DFT results

DFT (PBE) predicts that Hf₂ZrSiO₈ (I-4) (remark: doubtful: it includes the strain energy of another functional's geometry) has a ΔE_mix vs. I41/a HfSiO₄ and I41/a HfZrO₄ of -6.267 meV/atom.